DFT results

| Crystal | Space group | Case | Theory | Remark | ΔH relative to P42/mnm [meV/atom] |
|---|---|---|---|---|---|
| orthorhombic CSe₂ (carbon diselenide) | No. 60 | 3 GPa | vdW-DF2 | doubtful: it includes the strain energy of another functional's geometry | -19.22 |